* P→Al substitution (P in place of Al) at the Σ3 (111)[1-10] symmetric tilt GB in CsCl-structure IrAl, Γ = 1/0.62 atoms/nm²: r²SCAN (remark: not checked against measurements) segregation energy from a substitutional site in bulk IrAl (negative if bound) (most stable site) -2.35 eV